Calculated properties

We ran PBEsol on Si: silicon with 1 B and 3 O added, and 1 Si removed, in charge state −1, structure 1a837c and found that its energy from the start is 0.22 eV.